## Zn6S2SeTe3 (space group Cm)
LDA results
m_e*: 0.12 m0

## Mg6HgTe7 (space group R3m), in the Cd6HgTe7 lattice
r2SCAN+D3(BJ) results
m_e*: 0.15 m0

## SnGe3Se4 (space group Pm), (001) in-plane biaxial strain of +1.5%
LDA results
m_e*: 0.37 m0

## M'-yttrium tantalate, (100) in-plane biaxial strain of -0.5%
TPSS results
m_e*: 1.72 m0

## In2GaYN4 (space group Pm), -1% uniaxial strain along [001]
r²SCAN results
m_e*: 0.14 m0

## LiScAs2O7 (space group C2)
GLLB-SC results
m_e*: 0.66 m0

## TiO2 (titanium dioxide) (space group P3221)
PBEsol results
m_e*: 1.15 m0
measured: TiO2 (anatase, I41/amd): electron mass 1 m_e (approximate)

## InGa3TeSe3 (space group P3m1), -0.8% biaxial strain in the (0001) plane
PBEsol+D3(BJ) results
m_e*: 0.08 m0

## Al4Se3S (space group P3m1), +2.4% biaxial strain in the (0001) plane, other dimensions held
r2SCAN+D3(BJ) results
m_e*: 0.48 m0

## InGaS2 (space group P63mc)
vdW-DF-cx results
m_e*: 0.17 m0

## La3GeN3O2 (space group Fmm2)
r²SCAN results
m_e*: 0.90 m0

## Ta3N5 (space group Cmcm)
PBEsol results
m_e*: 0.38 m0